compound & space group & system & theory & remark & result \\
\hline
Co₅Ru & No. 65 & - & PBEsol & - & density of states within about 0.2 eV of the Fermi level 1.629 states/eV per atom; spin polarisation near the Fermi level -10.98 % \\
CaPdP & P63/mmc & - & HSE06 & - & density of states within about 0.2 eV of the Fermi level 0.363 states/eV per atom \\
Mg2Ni2Si3 & C2/m & +2% uniaxial strain along [100], other dimensions held & TM & - & density of states within about 0.2 eV of the Fermi level 0.303 states/eV per atom \\
In₅RuHf & No. 123 & - & r²SCAN & - & density of states within about 0.2 eV of the Fermi level 0.396 states/eV per atom; shear modulus (Hill average) 36.53 GPa; Young's modulus (Hill average) 97.39 GPa; elastic constant C11 151.0 GPa; elastic constant C12 55.49 GPa; elastic constant C13 80.02 GPa \\
Sr2IrPtSi2 & P-4m2 & - & PBEsol+SOC & - & density of states within about 0.2 eV of the Fermi level 0.343 states/eV per atom \\
Ag₃AuSr₄ & No. 25 & - & vdW-DF2 & - & density of states within about 0.2 eV of the Fermi level 0.625 states/eV per atom \\
Al₄Ni₅W & No. 123 & - & HSE06 & - & density of states within about 0.2 eV of the Fermi level 0.430 states/eV per atom \\
VClBr₃ & No. 31 & under 1 GPa pressure & r2SCAN+D3(BJ) & doubtful: the run may have ended in a false, metastable or unconverged electronic or spin state & density of states within about 0.2 eV of the Fermi level 0.870 states/eV per atom; largest spin moment on one atom 1.130 μB \\
NiCoFe₅ & No. 160 & +4.5% biaxial (10-10) strain at constant perpendicular cell length & r²SCAN & - & density of states within about 0.2 eV of the Fermi level 0.841 states/eV per atom; spin polarisation near the Fermi level -68.94 %; largest spin moment on one atom 2.838 μB \\
CoTa & No. 62 & - & r²SCAN & - & density of states within about 0.2 eV of the Fermi level 0.565 states/eV per atom \\
Ni₃Zn₂Co₂ & No. 160 & - & PBEsol & doubtful & density of states within about 0.2 eV of the Fermi level 0.983 states/eV per atom; spin polarisation near the Fermi level -61.94 % \\
Ni₂CoNb₃Si₃ & No. 156 & (0001)-plane biaxial strain: +1% & PBEsol & doubtful: the average over energy may be far from the value at the Fermi level itself, and can even change the other way & density of states within about 0.2 eV of the Fermi level 0.518 states/eV per atom \\
NbHfSe₂Te₂ & No. 12 & +1% biaxial (100) strain at constant perpendicular cell length & HSE06 & - & density of states within about 0.2 eV of the Fermi level 0.314 states/eV per atom \\
KTlRuF6 & F-43m & - & WC & doubtful: the average over energy may be far from the value at the Fermi level itself, and can even change the other way & density of states within about 0.2 eV of the Fermi level 0.868 states/eV per atom \\
Au₃Pt₂ & No. 139 & - & OFR2 & - & density of states within about 0.2 eV of the Fermi level 0.527 states/eV per atom \\
Ti₂LaB₂ & No. 139 & - & WC+SOC & - & density of states within about 0.2 eV of the Fermi level 0.766 states/eV per atom \\